Simulation summary

With r2SCAN+D3(BJ), we obtain for S5Se5Sn2Ti3 (space group P3m1) a formation enthalpy of -1.04 eV/atom. With evGW0@PBEsol, we obtain for ScZn3AlO6 (space group R3m) a calculated lowest direct bandgap of 4.299 eV. With DFT-PBEsol, we obtain for Au4BMg2Sc2 (space group I4/mmm) an average volume per atom of 17.4 Å³/atom. With SevenNet-l3i5 (machine-learned potential), we obtain for Cu2GeS2Te (space group Imm2) a bulk elastic modulus of 61 GPa.